Computed values

formula, space group, case, method, calculated smallest valence-to-conduction band gap at the same k-point [eV]
InAl3P4, Pmm2, on the lattice of InAl3As4, DFT-HSE06, 2.365
KLiHgSe2, I-4m2, -, DFT (LDA), 0.516